Computed values

1. gaseous As(iPr)3, name: triisopropylarsine: ωB97M-V without VV10//ωB97X-D3(BJ) μ_tot 1.10 D
2. gaseous TiH2(CH3)Cl: ωB97X-D3(BJ) μ_tot 1.73 D
3. gaseous V(CH3O)(OH)Cl3: ωB97X-D3(BJ) μ_tot 3.62 D
4. gaseous WH2CpBr: ωB97X-D3(BJ) μ_tot 3.13 D
5. gaseous P(SiMe3)Cl2, name: dichloro(trimethylsilyl)phosphine: ωB97M-V without VV10//ωB97X-D3(BJ) μ_tot 2.76 D
6. gaseous PtH(CH3)2I(CO)2: ωB97X-D3(BJ) μ_tot 4.32 D
7. gaseous Ge(Me-amd)2, name: bis(N,N'-dimethylacetamidinato)germanium: ωB97M-V without VV10//ωB97X-D3(BJ) μ_tot 2.37 D
8. gaseous TaO(OH)(OtBu)2, name: bis(tert-butoxo)(hydroxo)oxotantalum: ωB97M-V without VV10//ωB97X-D3(BJ) μ_tot 1.03 D
9. gaseous BiF5, from the I4/m crystal, 1 f.u. per primitive cell: rev-vdW-DF2 (remark: the crystal's bond lengths may be wrong, to judge by measurements) total dipole moment μ_tot 0.00 D, lowest harmonic wavenumber 68 cm-1
10. gaseous Ga(CH3S)F2: ωB97X-D3(BJ) μ_tot 3.05 D
11. gaseous Pt2(CO)2Cl4, corresponding to the crystal of space group P42/m with a primitive cell of 2 formula units: rev-vdW-DF2 total dipole moment μ_tot 0.55 D, lowest harmonic wavenumber 15 cm-1, mean distance between bonded platinum and chlorine atoms 2.337 Å, mean distance between bonded platinum and carbon atoms 1.834 Å
12. gaseous TaCl3(OiPr)2, name: trichlorodiisopropoxotantalum: ωB97M-V without VV10//ωB97X-D3(BJ) μ_tot 4.55 D
13. gaseous BCl(NH2)2: ωB97X-D3(BJ) μ_tot 2.82 D
14. gaseous RhH(Me-amd)(SiHCl2)(CO), Me-amd: N,N'-dimethylacetamidinate: ωB97X-D3(BJ) μ_tot 3.89 D
15. gaseous NiI(NO): ωB97X-D3(BJ) (remark: spin-contaminated) μ_tot 3.15 D
16. gaseous GaC7H10N, the monomer of Ga2(C5H4N)2(Me)4 (C5H4N has SMILES [c-]1ccccn1), from the C2/c polymorph, 4 formula units per primitive cell, treated with an ordered model of its disorder: rev-vdW-DF2 total dipole moment μ_tot 1.95 D
17. gaseous Pt(SiCl3)(CH3)(cod), cod: 1,5-cyclooctadiene: ωB97X-D3(BJ) μ_tot 7.97 D
18. gaseous V(tBu)Cl3, name: (tert-butyl)trichlorovanadium: ωB97M-V without VV10//ωB97X-D3(BJ) μ_tot 4.68 D
19. gaseous SiH2(N(CH3)2)(OCH2CH3): ωB97X-D3(BJ) μ_tot 2.01 D
20. gaseous RhH(C2H4)(PH2)Cp: ωB97X-D3(BJ) μ_tot 2.82 D